Q: What does LAK on r2SCAN geometries give for an O atom (bonded to 2 In and 2 Zn; 3.14 Å from the defect) at an O vacancy holding one H (charge -1; as H on metal; the missing O was bonded to 1 In, 1 Ga and 1 Zn; nearest metals Ga at 1.5 Å, Zn at 1.9 Å, In at 2.0 Å, Zn at 3.4 Å and Zn at 3.7 Å) in amorphous phase of In-Ga-Zn-O with 2:1:2 cation stoichiometry (remark: such values missed their lab check; a learned potential made the glass; it may ionize in a larger cell; metals trap two of the electrons, and in HSE06 such forms are almost never as stable as charge +1)?
A: The quadrupole coupling C_Q of ¹⁷O is 1.83 MHz.

Q: What does LC-ωPBE-D3(BJ)/SMD//B3LYP-D4 give for the attack of HF on Si(OH)3-OAl(OH)2(H2O) (a cluster representing aluminum silicate) that breaks the Si–O bond in water (3 further explicit waters, etchant at 1 mol/L, associative path) (remark: this method missed its lab check; the change with temperature is unreliable; the metal has fewer neighbors than in many solids, so may react far more easily than its film; the metal may hold too few waters; forms with a further bridge, which can be much lower, were left out)?
A: The log10 of the Eyring rate per bond in s⁻¹ (80 °C, 1 mol/L of etchant) is 5.6.

Q: What does r2SCAN give for substitutional aluminum neighboring substitutional sulfur in diamond-cubic Ge in Fd-3m, cubic (in its lowest form at each charge)?
A: The transition level above valence band (+1/0) is 0.20 eV, the pressure coefficient of the transition level's height above the valence band (+1/0) is 18 meV/GPa and the pressure coefficient of the transition level's depth below the conduction band (+1/0) is 29 meV/GPa.

Task: estimate the HSE06 result for carbon incorporated on the oxygen sublattice neighboring niobium incorporated on the zirconium sublattice in monoclinic ZrO2 (charge -2, spin 1/2, on the O site with 4 Zr at a mean 2.21 Å, about C1 symmetry, nucleus: Nb with 1 C at 2.02 Å and 6 O at 2.10 to 2.33 Å, part of the defect and with the most spin) (remark: transition-metal guests' couplings missed their lab check; much of the isotropic part may be the PAW potential's error; the PAW potential put a test molecule's isotropic part far off; the orbital term is left out, and may be large).
Answer: principal ⁹³Nb hyperfine value (smallest in size) -182 MHz, principal ⁹³Nb hyperfine value (middle in size) -196 MHz, principal ⁹³Nb hyperfine value (largest in size) -465 MHz and core-polarization part of the isotropic ⁹³Nb hyperfine coupling -45.0 MHz